Simulation summary

compound & symmetry & method & result \\
\hline
Ti19V4O48 & C2/m & r2SCAN+U & V/N 10.5 Å³/atom \\
rhombohedral O16Si3V10 & R-3m & DFT (r2SCAN) & V/N 10.0 Å³/atom \\
Zn3Sn3Sb6O16 & Pccm & DFT (r2SCAN) & enthalpy of formation -1.47 eV/atom \\
tetragonal Bi4K3Nb4W18 & P4/mmm & r2SCAN+rVV10 & ρ_calc 11.31 g cm⁻³; formation energy ΔEcp relative to the most competing phases 155 meV per atom; cohesive energy 6.58 eV/atom; D(EF) 0.75 per eV per atom \\